DFT results

| Crystal | Symmetry | System | Functional | Remark | Result |
|---|---|---|---|---|---|
| tetragonal (P42/nmc) Hf0.5Zr0.5O2:Zn with Zn at a cation-site fraction of 3.12% and compensating V_O at an O-site fraction of 1.56% | - | clamped to the polar phase's (111) plane at 0% biaxial strain, in its own lowest orientation, one quasi-random Zr16Hf15ZnO63 cell | r²SCAN+rVV10 | - | effective coordination number of Zn 3.6; average bond length of Zn 1.966 Å; effective coordination number of Hf 6.5; average bond length of Hf 2.130 Å; effective coordination number of Zr 6.6; average bond length of Zr 2.151 Å |
| α-cristobalite SiO2(101) with 4.9 single silanols per nm² | - | C atom (bonded to 3 H and Al; one of 5 alike) of intact adsorbed Al2Me6, coverage 0.61 per nm² | PBEsol ΔSCF on r²SCAN+rVV10 geometries | not checked against measurements; partly dissociated, with a bond stretched by over 18% | core-level C 1s binding-energy shift (relative to C bonded to 3 H and Al in gaseous Al2Me6) -0.55 eV |
| 3C-SiC | F-43m | Au(Si) center | HSE06 | - | shortest Au–C separation, defect charge -1 2.11 Å; magnitude of the Au displacement from its lattice site for defect charge -1 0.05 Å; shortest Au–C separation, defect charge -2 2.13 Å; magnitude of the Au displacement from its lattice site for defect charge -2 0.00 Å |
| HCOOH on the (10-15) surface of ruthenium | - | - | r²SCAN+rVV10//rev-vdW-DF2 | the same calculation in rev-vdW-DF2 missed its lab check; some starts fell apart, so it may be short-lived | binding energy to the surface (negative if bound) -1.60 eV; reaction energy to form it from the gases H2O, CH4 and H2 0.66 eV |
| gas-phase dissociative ionization e⁻ + SiCl(NMe2)3 → SiCl(NMe2)2 + NMe2⁺ + 2 e⁻ | - | - | ωB97M-V//ωB97X-D3(BJ) | not checked against measurements; a ground state's spin is unsure; the ion is taken intact, though it has a lower isomer | thermochemical threshold at 0 K 13.11 eV |
| bare bixbyite In2O3(111) | - | reaction Hf(NMe2)4 → Hf(NMe2)3* + NMe2* (dissociative adsorption), 1.78 nm² cell | HSE06-D3(BJ)//r²SCAN+rVV10 | not checked against measurements | E_ads of the unreacted molecule (negative = bound) -3.38 eV |
| fcc Cu(100) roughened by a compact island of about half a monolayer of its own atoms | - | 102 Å² surface cell | r2SCAN | not checked against measurements | fraction of reflected electrons with conserved in-plane wavevector 0.30; interband reflection probability of electrons 0.00 |
| bare Rh(111) surface | - | Cl atom (bonded to 3 Rh of the surface) of reacted AlCl3 (split into AlCl2 (on Rh) and Cl (on Rh)), coverage 1.01 per nm² | r²SCAN+rVV10 | other products may be lower | length of the shortest bond from chlorine to surface rhodium 2.40 Å; Cl-Rh bond length to surface (max) 2.42 Å; z − z(top heavy atom of the adsorbate-free surface) 1.9 Å |
| amorphous phase of In-Ga-Zn-O with 5:1:3 cation stoichiometry | - | O atom (bonded to 2 In and 1 Ga; 2.89 Å from the defect) at an O vacancy holding one H (charge -1; as H on metal; the missing O was bonded to 1 Ga and 2 Zn; nearest metals In at 1.6 Å, In at 1.8 Å, Zn at 1.9 Å, Zn at 3.5 Å and In at 3.6 Å) | r2SCAN | not checked against measurements; a learned potential made the glass; it may ionize in a larger cell; metals trap two of the electrons, and in HSE06 such forms are almost never as stable as charge +1; without the cell's charged background, about 0.2 eV higher per unit of positive charge; with the core hole its sign may differ | initial-state ΔBE(O 1s) vs. the O mean in the defect-free film 0.10 eV; initial-state contribution to the O 1s binding energy shift, referenced to the same atom with no defect present -0.04 eV |
| HCOOH* → COOH* + H* on Ir(111) | - | - | rev-vdW-DF2 | - | C–H distance in the transition state, breaking bond 1.19 Å; abs(ν_imag) at the TS, rigid slab 208 1/cm; q_ads(TS), net Bader charge -0.34 e; zero-point energy contribution to the forward activation barrier -0.09 eV |
| F on O's site in amorphous InGaZnO4 | - | at an O site originally bonded to Ga at 1.91 Å, In at 2.14 Å, In at 2.26 Å, In at 2.33 Å, Fermi level at the conduction band minimum, against ½F2 and ½O2 | HISS | a learned potential made the glass; not checked against measurements; one site in one model | ΔEf (charge +1) -0.56 eV; ΔEf (charge -1) 1.27 eV |
| ScF3(100) at its fivefold site | - | reaction Sc* + 3 F* + 2 CH3OH(g) → Sc vacancy + ScF(OCH3)2(g) + 2 HF(g) at a top Sc atom (originally bonded to 5 F), 1.62 nm² cell | HSE06-D3(BJ)//r²SCAN+rVV10 | r2SCAN+rVV10 missed its lab check on which materials etch; the vacancy's form may be peculiar to r2SCAN+rVV10 | total reaction energy per atom removed 6.80 eV |